Computed values

| Crystal | Space group | System | Functional | Binding energy for single-F insertion [eV] | Lattice volume expansion due to a single fluorine interstitial [Å³] | ΔM_tot of the cell on adding one F atom [Bohr magnetons] |
|---|---|---|---|---|---|---|
| scandium tin antimonide Sc2SnSb | Cmcm | F_i | r²SCAN | 3.19 | 11.6 | 0.00 |